Computed values

Within r²SCAN+rVV10, the reaction Ge-O + HCl → Ge-Cl + H-O of one molecule with one Ge-O bond in amorphous GeO₂ network (pre-reaction complex at one 1.75 Å bond chosen for a low-energy transition state, attacked Ge bonded to 4 O, leaving O bonded to 2 Ge, Ge–O–Ge angle 119°) (remark: a learned potential made the glass) is found to have an internuclear distance r between the attacked germanium and the leaving oxygen of 1.75 angstrom, a Ge(attacked)–Cl(molecule) distance of 5.12 angstrom, a d(Cl_molecule–H_transferred) of 1.29 angstrom and a distance d(O–H) between the leaving and transferred atoms of 5.30 angstrom.